Computed values

Crystal	Symmetry	Case	Theory	Remark	Zr–O stretching force constant for the 2 nearest O neighbors [eV/Å²]	Zr–O stretching force constant for the 3rd to 6th nearest O atoms [eV/Å²]
MgO	Fm-3m	Zr on Mg's site, charge +1, 1 unpaired electron	PBEsol	sensitive to a small gap between the defect's levels	6.5	6.8